First-principles data

When an In atom (with a share of the trapped electrons; neighbours O at 2.16, 2.19 and 2.21 Å; nearest metal Zn at 2.99 Å; 2.16 Å from the defect) at an O vacancy holding one H (charge -1; as H on metal; the missing O was bonded to 1 In, 1 Ga and 2 Zn; nearest metals Ga at 1.9 Å, Zn at 2.0 Å, In at 2.2 Å, Zn at 2.7 Å and Ga at 3.5 Å) in amorphous InGaZnO4 of low density (5.53 g/cm³) is calculated with r2SCAN (remark: such values missed their lab check, which had only other elements; a learned potential made the glass; it may ionize in a larger cell; metals trap two of the electrons, and in HSE06 such forms are almost never as stable as charge +1), the nuclear quadrupole interaction constant C_Q(¹¹⁵In) is -162 MHz and the η_Q is 0.80.
When an In atom (bonded to 5 O at 2.03 to 2.19 Å) in amorphous In-Ga-Zn oxide (In:Ga:Zn = 4:2:3) (defect-free, quenched sample 4) is calculated with HSE06 on r²SCAN geometries (remark: such values missed their lab check, which had only other elements; a learned potential made the glass; the sign means little, as η is near 1), the nuclear quadrupole interaction constant C_Q(¹¹⁵In) is 364 MHz.
When an In atom (bonded to 5 O; to 6 O without the defect; 2.04 Å from the defect) at an O vacancy holding one H (charge -1; as H on metal; the missing O was bonded to 1 In and 2 Ga; nearest metals Ga at 1.7 Å, Ga at 1.9 Å, In at 2.0 Å, In at 3.2 Å and Ga at 3.2 Å) in amorphous indium gallium oxide with an atomic In:Ga ratio of 3:1 is calculated with LAK on r²SCAN geometries (remark: such values missed their lab check, which had only other elements; a learned potential made the glass; it may ionize in a larger cell; metals trap two of the electrons, and in HSE06 such forms are almost never as stable as charge +1; the sign means little, as η is near 1), the nuclear quadrupole interaction constant C_Q(¹¹⁵In) is 118 MHz.
When an In atom (neighbours O at 2.07, 2.08, 2.13, 2.15 and 2.15 Å; nearest metal Ga at 2.93 Å; 3.0 Å from the defect) at an O vacancy (charge +2; the missing O was bonded to 2 In and 2 Ga; nearest metals Ga at 2.0 Å, In at 2.4 Å, In at 3.0 Å, Ga at 3.1 Å and In at 3.3 Å) in amorphous In-Ga oxide (In:Ga = 1:5) is calculated with HSE06 on r²SCAN geometries (remark: such values missed their lab check, which had only other elements; a learned potential made the glass; includes a lasting rearrangement of the glass), the nuclear quadrupole interaction constant C_Q(¹¹⁵In) is 388 MHz and the η_Q is 0.18.
When an In atom (bonded to 6 O; 2.61 Å from the defect) at interstitial H (charge +1; as a hydroxyl; nearest metals Zn at 2.6 Å, In at 2.6 Å, In at 2.8 Å, Zn at 2.8 Å and Ga at 3.0 Å) in amorphous multicomponent oxide with In, Ga and Zn cations in a mole ratio of 1:1:2 is calculated with LAK on r²SCAN geometries (remark: such values missed their lab check, which had only other elements; a learned potential made the glass), the nuclear quadrupole interaction constant C_Q(¹¹⁵In) is 124 MHz.
When an In atom (bonded to 5 O; 2.67 Å from the defect) at interstitial H (charge -1; as a hydroxyl; nearest metals In at 2.7 Å, In at 2.7 Å, In at 2.8 Å, In at 3.0 Å and In at 3.1 Å) in amorphous In2O3 is calculated with LAK on r²SCAN geometries (remark: such values missed their lab check, which had only other elements; a learned potential made the glass; it may ionize in a larger cell; metals trap two of the electrons, and in HSE06 such forms are almost never as stable as charge +1), the nuclear quadrupole interaction constant C_Q(¹¹⁵In) is 226 MHz.
We ran HSE06 on r²SCAN geometries on an In atom (bonded to 5 O; to 6 O without the defect; 3.88 Å from the defect) at an O vacancy holding one H (charge +1; as H on metal; the missing O was bonded to 3 Ga; nearest metals Ga at 1.7 Å, Ga at 2.7 Å, Zn at 3.2 Å, Ga at 3.3 Å and Zn at 3.5 Å) in amorphous multicomponent oxide with In, Ga and Zn cations in a mole ratio of 1:2:1 (remark: such values missed their lab check, which had only other elements; a learned potential made the glass) and found that its nuclear quadrupole interaction constant C_Q(¹¹⁵In) is 191 MHz.
We ran HSE06 on r²SCAN geometries on an In atom (bonded to 6 O; 3.85 Å from the defect) at interstitial H (charge -1; as a hydroxyl; nearest metals In at 2.6 Å, In at 2.6 Å, In at 2.6 Å, In at 2.7 Å and In at 3.4 Å) in amorphous multicomponent oxide with In, Ga and Zn cations in a mole ratio of 10:1:1 (remark: such values missed their lab check, which had only other elements; a learned potential made the glass; it may ionize in a larger cell; metals trap two of the electrons, and in HSE06 such forms are almost never as stable as charge +1) and found that its nuclear quadrupole interaction constant C_Q(¹¹⁵In) is 150 MHz.
We ran r2SCAN on an In atom (bonded to 6 O; 3.75 Å from the defect) at interstitial H (charge +1; as a hydroxyl; nearest metals In at 2.3 Å, Zn at 2.5 Å, In at 2.6 Å, In at 2.6 Å and In at 2.9 Å) in amorphous indium zinc oxide with an atomic In:Zn ratio of 1:1 (remark: such values missed their lab check, which had only other elements; a learned potential made the glass) and found that its nuclear quadrupole interaction constant C_Q(¹¹⁵In) is 127 MHz and its η_Q is 0.46.
We ran r2SCAN on an In atom (bonded to 6 O at 2.11 to 2.29 Å) in amorphous indium zinc oxide with an atomic In:Zn ratio of 5:1 (defect-free, quenched sample 2) (remark: such values missed their lab check, which had only other elements; a learned potential made the glass) and found that its nuclear quadrupole interaction constant C_Q(¹¹⁵In) is -144 MHz and its η_Q is 0.79.
We ran LAK on r²SCAN geometries on an In atom (bonded to 6 O at 2.07 to 2.40 Å) in amorphous multicomponent oxide with In, Ga and Zn cations in a mole ratio of 2:1:1 (defect-free, quenched sample 7) (remark: such values missed their lab check, which had only other elements; a learned potential made the glass) and found that its nuclear quadrupole interaction constant C_Q(¹¹⁵In) is -216 MHz.